Calculated properties

r2SCAN molecular dynamics run on aluminum (111) (clean starting surface, added oxygen coverage 21.8 nm⁻²), recoil ejection of AlO from the surface, outward-normal kick to the whole AlO group incl. shared ligands, 4 Al-Al, 3 Al-O and 2 O-Al bonds to the surface, Al 0.66 Å below the highest atom, 0.83 nm² cell, 0 K, single trajectory at 15.28 eV recoil finished: outward z-displacement of AlO at time 66.61 fs = 3.55 Å, outward z-displacement of AlO at time 83.74 fs = 4.05 Å, outward z-displacement of AlO at time 102.73 fs = 4.55 Å